Simulation summary

## InGaZnO4 (amorphous, quench rate = 270 K/ps), O atom (of a hydroxyl; neighbours In at 2.22 Å (which has 6 O), In at 2.24 Å (3 O), Zn at 2.24 Å (5 O); H at 0.967 Å; 0.97 Å from the defect) at interstitial H (charge -1; as a hydroxyl; nearest metals Zn at 2.5 Å, In at 2.5 Å, In at 2.7 Å, Zn at 2.7 Å and Zn at 2.8 Å)
r2SCAN meta-GGA results
remark: not checked against measurements; a learned potential made the glass; the structure isn't a minimum in HSE06; it may ionize in a larger cell; metals trap two of the electrons, and in HSE06 such forms are almost never as stable as charge +1; includes a lasting rearrangement of the glass; without the cell's charged background, about 0.2 eV higher per unit of positive charge; with the core hole its sign may differ
initial-state O 1s core-level binding energy shift relative to the O average in the defect-free film: 0.60 eV
change in the atom's initial-state O 1s binding energy on introducing the defect: 1.18 eV